Simulation summary

Formula, Symmetry, System, Functional, Remark, Electron affinity [eV]
CuIn2AsTe2(100) surface, I-4m2, 4.4 Å film, DFT-PBEsol, -, 4.0
WMoSSe3, -, "point defect In_W in a sheet, 1 in 6", DFT-r2SCAN, doubtful, 5.2
BaMgS2(100) surface, Pnma, 10.7 Å film, EV93, -, 2.8
In3Al2P3As2(100) surface, Imm2, 6.1 Å film, DFT-PBEsol, -, 4.9